Calculations on substitutional K (K_Si) in diamond cubic elemental silicon (Fd-3m) (q = 0, 1 unpaired e⁻, off-site K) with r²SCAN (remark: rough, as an atom is too loosely held to be harmonic) yield a K–Si bond-stretching force constant k (2 closest Si among the neighbours of K and of its original site) of 3.1 eV/Å² and a longitudinal spring constant between potassium and its 3rd through 4th nearest silicon atoms among the neighbors of its relaxed and initial positions of 2.4 eV/Å².